DFT-HSE06 run on Al4Sb3As (P-43m, cubic), Fe interstitial, ordered alloy finished: shortest Fe–Al separation, defect charge +1 = 2.73 Å, shortest Fe–Al separation, defect charge 0 = 2.72 Å